[r2SCAN+rVV10 with HSE06 band edges] orthorhombic RuGa2 (111)/cubic La2O3 (110) interface: valence-band edge of RuGa2 above that of La2O3 = 3.94 eV, conduction-band edge of RuGa2 above that of La2O3 = -0.38 eV
[r²SCAN] amorphous Zr0.6Y0.4O1.8 on 4H-SiC (remark: a learned potential made the glass): dielectric film density = 5.144 g/cm3, ε∞ of the gate dielectric = 4.191
[r2SCAN+rVV10 with HSE06 band edges] tetragonal InGaAs2 (100) [zincblende (110)]/cubic ZnSe (110) interface (remark: not checked against measurements): valence-band edge of InGaAs2 above that of ZnSe = 1.11 eV, conduction-band edge of InGaAs2 above that of ZnSe = -0.68 eV
[r2SCAN with hybrid band edges] a-B0.9P0.1O1.6/4H-SiC interface (remark: a learned potential made the glass; this method failed a lab check: barrier for electrons): electron tunneling barrier = 3.537 eV
[r2SCAN+rVV10] antiperovskite Ti3AlC (110) deposited on trigonal CaMg2Sb2 (0001) (remark: this method failed a lab check: work of separation): work of separation = 2.23 J/m^2
[r2SCAN+rVV10] R-3m Bi2Te2Se(0001) on P6/mmm Li3N(10-10): work of separation = 0.53 J/m^2, shortest film–substrate distance = 2.89 angstrom, interface dipole (ID) = 1.83 eV
[r2SCAN with HSE06 band edges] ScSb/GaN (000-1) contact (remark: this method failed its lab check): Ec − EF at the interface = 0.57 eV, EF − Ev at the interface = 2.58 eV
[r2SCAN with hybrid band edges] amorphous La0.8Sc0.2O1.09N0.27 on GaN (remark: a learned potential made the glass): hole tunneling barrier = -0.624 eV
[r2SCAN+rVV10] orthorhombic SnS (100) deposited on orthorhombic MgB7 (001): work of separation = 1.82 J/m^2, shortest film–substrate distance = 1.91 angstrom, interface dipole (ID) = 0.01 eV
[r2SCAN+rVV10 with HSE06 band edges] cubic La2Hf2O7 (110)/orthorhombic Sb2S3 (100) interface: valence-band edge of La2Hf2O7 above that of Sb2S3 = -1.77 eV, conduction-band edge of La2Hf2O7 above that of Sb2S3 = 2.35 eV
[r2SCAN with hybrid band edges] a-Si0.9Nb0.1O2.05/Si interface (remark: a learned potential made the glass; this method failed its lab check): electron tunneling barrier = 2.10 eV, hole tunneling barrier = 5.392 eV
[r2SCAN+rVV10] ML WSe2 supported on 1T-TaSe2: work of separation without relaxation = 0.301 J/m^2, interfacial spacing = 3.426 angstrom, WF of the contact = 4.836 eV
[r2SCAN with HSE06 band edges] Ca3Co/a-HfSiO4 interface (remark: a learned potential made the glass; doubtful): EF − Ev at the interface = 5.258 eV
[r2SCAN+rVV10] cubic ScN (100) deposited on cubic CdSe (100): work of separation = 0.80 J/m^2, shortest film–substrate distance = 2.30 angstrom, interface dipole (ID) = -0.84 eV
[r2SCAN+rVV10] CuZn (110) deposited on rock salt-structured TiN (001): work of separation = 1.64 J/m^2, metal–substrate work of adhesion Wa (not exceeding 2σ_metal) = 1.64 J/m^2, Young's contact angle = 89 deg, interfacial separation = 2.57 angstrom
[r2SCAN+rVV10 with HSE06 band edges] I-42m NiSi3P4(102) on F-43m BN(110): valence-band edge of NiSi3P4 above that of BN = 2.75 eV, conduction-band edge of NiSi3P4 above that of BN = -2.13 eV
[r2SCAN+rVV10 with HSE06 band edges] I-42d CuInSe2(110) on F-43m CuBr(110) (remark: not checked against measurements): valence-band edge of CuInSe2 above that of CuBr = 0.27 eV, conduction-band edge of CuInSe2 above that of CuBr = -1.18 eV
[r2SCAN with HSE06 band edges] GdSi/InAs (100) contact (remark: this method failed a lab check: a barrier's change between two contacts on one III–V crystal; this method failed a lab check: a barrier's change between two nitrides or other such compounds on Si or Ge; 4f levels left out): Ec − EF at the interface = -0.53 eV, EF − Ev at the interface = 0.78 eV
[r2SCAN+rVV10] I-42m Cu2HgSiTe4(001) on Fm-3m PbSe(100): work of separation = 0.53 J/m^2, shortest film–substrate distance = 2.41 angstrom, interface dipole (ID) = 0.43 eV
[r2SCAN+rVV10] B1 MgO (100) deposited on monoclinic Ga2O3 (100): work of separation = 2.13 J/m^2, shortest film–substrate distance = 2.03 angstrom, interface dipole (ID) = -1.29 eV
[r2SCAN with hybrid band edges] a-Nd0.6Sc0.4O1.09N0.27/GaN interface (remark: a learned potential made the glass; 4f levels left out): hole tunneling barrier = -0.621 eV
[dielectric-dependent PBE0] a-La0.9Lu0.1O0.91N0.39/GaP interface (remark: a learned potential made the glass; this method failed its lab check): theoretical Eg of the dielectric = 3.123 eV
[r2SCAN+rVV10 with HSE06 band edges] orthorhombic Sb2S3 (100)/cubic FeSi (110) interface: valence-band edge of Sb2S3 above that of FeSi = -0.70 eV, conduction-band edge of Sb2S3 above that of FeSi = -0.37 eV
[r2SCAN+rVV10] enargite-type Cu3PSe4 (110) deposited on orthorhombic AlGaN2 (010) [wurtzite (10-10)]: work of separation = 0.88 J/m^2, shortest film–substrate distance = 1.91 angstrom, interface dipole (ID) = 0.22 eV
[r2SCAN+rVV10 with HSE06 band edges] Ag(001) on SrMoO4(001) (scheelite structure): Ec − EF at the interface = 0.78 eV
[r2SCAN+rVV10] hexagonal ZrB2 (10-11) deposited on cubic GaN (110): shortest film–substrate distance = 2.10 angstrom, interface dipole (ID) = -0.49 eV
[r²SCAN] orthorhombic lanthanum scandate (Pnma, No. 62) (remark: a coarse k-mesh leaves it low): ion-clamped dielectric constant = 4.6
[HSE06 + spin-orbit coupling] Ge/Si1−xGex (x = 0.5625) heterojunction, (110) orientation, at the in-plane lattice constant of Si0.25Ge0.75: conduction-band edge of Si0.4375Ge0.5625 above that of Ge = -0.079 eV, valence-band edge of Ge above that of Si0.4375Ge0.5625 = 0.391 eV, theoretical band gap Eg of Ge = 0.646 eV, theoretical band gap Eg of Si0.4375Ge0.5625 = 0.958 eV
[r²SCAN] a-HfO2/GaAs interface (remark: a learned potential made the glass; this method failed its lab check): dielectric film density = 8.912 g/cm3, ε∞ of the gate dielectric = 4.128
[r²SCAN] NbB/Ge (100) contact: specific interfacial energy = 1.64 J/m^2
[r2SCAN+rVV10] stack of two CaI2 monolayers: work of separation = 0.159 J/m^2, shear stiffness = 8.0 GPa/nm, interlayer gap d_gap (nucleus to nucleus) = 3.449 angstrom
[HSE06 + spin-orbit coupling] AlN/AlxGa1−xN (x = 0.625) heterojunction, (10−10) orientation, at the in-plane lattice constant of AlN: conduction-band edge of Al0.625Ga0.375N above that of AlN = -0.551 eV, theoretical band gap Eg of AlN = 5.635 eV, theoretical band gap Eg of Al0.625Ga0.375N = 4.707 eV